- WCl6* → WCl5* + Cl* over Si-terminated tetragonal WSi2(112) in the presence of 3.2 N(CH3)2 per nm², 1.24 nm² cell: rev-vdW-DF2 W-Cl distance in the transition state (breaking bond) 3.05 Å, magnitude of the transition state's imaginary frequency (rigid slab) 30 cm-1, net Bader charge on the adsorbate in the transition state -1.41 e, zero-point correction to the forward barrier 0.00 eV